Simulation summary

compound & space group & system & functional & result \\
\hline
monoclinic Na2Cd2TeO6 & C2/m & - & DD-r²SCANH with spin-orbit coupling & theoretical band gap Eg 4.71 eV \\
tetragonal LiCePO & P4/nmm & - & r2SCAN & V/N 16.1 A^3/atom \\
HgInAlTe4 & I-4 & - & the Wannier-Mott model (on r²SCAN's masses and permittivity) & a_exc (Wannier-Mott) 48.5 Å; excitonic binding energy EB from the Mott–Wannier model 0.017 eV \\
rhombohedral CoMoN2 & R3m & - & r2SCAN & magnetization M 0.00 μB per atom \\
triclinic Ag2ScInF12 & P-1 & start: r²SCAN & GW (G0W0 from r²SCAN) & theoretical band gap Eg 2.84 eV \\
tetragonal SrTe3 & P-42_1m & - & HSE06 & theoretical min. direct gap 1.50 eV \\
IrP & Pnma & - & a learned potential, harmonic, on a structure that the potential relaxed and DFT didn't & lowest zone-center optical phonon frequency (MLIP, imaginary shown as negative) -74 1/cm; ML-potential frequency of the top Gamma-point phonon excluding the LO shift 472 1/cm; minimum phonon frequency over cell-doubling q-points with a machine-learned interatomic potential (negative values denote imaginary frequencies) -45 1/cm; MLIP minimum phonon frequency ω_min (negative if imaginary, otherwise 0) -74 1/cm; MLIP maximum phonon frequency 475 1/cm \\
trigonal InTa2S4 & P3m1 & - & r²SCAN+rVV10 & mass per unit volume 7.10 g/cm3; energy above the convex hull of competing phases 50 meV atom⁻¹; cohesive energy Ec 5.59 eV per atom; density of states at the Fermi level 0.45 per eV per atom \\